Simulation summary

orthorhombic ordered Hg0.8Zn0.2Se0.4Te0.6 (Imm2, #44), +4.5% shear deformation between [001] and [010] / rev-vdW-DF2 / E(ε) − E(0) 3.627 meV/atom / σ_shear 0.798 GPa
In2AlP2As (I-4m2), -0.8% biaxial strain in the (001) plane / PET-OMAD-S+D3(BJ) (machine-learned potential) / E(ε) − E(0) 0.843 meV/atom / ⟨σ∥⟩ (tension positive) -0.724 GPa
cubic NaMoTl2F6 (Fm-3m, #225), (111) plane strained biaxially by +2%, remaining dimensions unchanged / PET-OMat-S (machine-learned potential) / E(ε) − E(0) 3.524 meV/atom / ⟨σ∥⟩ (tension positive) 1.554 GPa
zinc-blende CdSe (F-43m), -1.5% uniaxial strain along [110] / DFT (LDA) / E(ε) − E(0) 0.917 meV/atom / uniaxial stress (tension positive) -0.713 GPa
tetragonal Rb2ZnGeSe4 (I-42m, #121), (100) plane strained biaxially by -2% / DFT-PBEsol / E(ε) − E(0) 4.429 meV/atom / ⟨σ∥⟩ (tension positive) -1.336 GPa
tetragonal MgAg2SnS4 (P-42m, #111), (001) plane strained biaxially by -2% / DFT-PBEsol / E(ε) − E(0) 2.968 meV/atom / ⟨σ∥⟩ (tension positive) -1.006 GPa
orthorhombic Sc3As2S (Immm, #71), (100) plane strained biaxially by -3%, remaining dimensions unchanged / DFT (LDA) / E(ε) − E(0) 28.15 meV/atom / ⟨σ∥⟩ (tension positive) -8.754 GPa
rhombohedral Cd5ZnSSe5 (R3, #146), (0001) plane strained biaxially by -1% / Stillinger-Weber (force field) / E(ε) − E(0) 1.968 meV/atom / ⟨σ∥⟩ (tension positive) -1.207 GPa
orthorhombic BaAlGaSe4 (Ama2, #40), +3% [001] uniaxial strain / DFT (r2SCAN) / E(ε) − E(0) 5.992 meV/atom / uniaxial stress (tension positive) 2.208 GPa
MgBe2SeS2 (Cc), -1.2% uniaxial strain along [001] / SG4 / E(ε) − E(0) 0.752 meV/atom / uniaxial stress (tension positive) -1.117 GPa
ScCdNi4 (F-43m), +1% uniaxial strain along [001] / MACE-MPA-0 (machine-learned potential) / E(ε) − E(0) 0.613 meV/atom / uniaxial stress (tension positive) 1.436 GPa
α-plumbous oxide (P4/nmm, #129), uniaxial [100] strain of +1.6%, laterally clamped / r2SCAN+rVV10 / E(ε) − E(0) 1.170 meV/atom / uniaxial stress (tension positive) 1.167 GPa